monoclinic Zr$_{4}$Zn$_{12}$H (space group #12) by DFT (r2SCAN) → density 7.38 g/cm³, cohesive energy 2.80 eV/atom, states at Fermi level 0.332 per eV per atom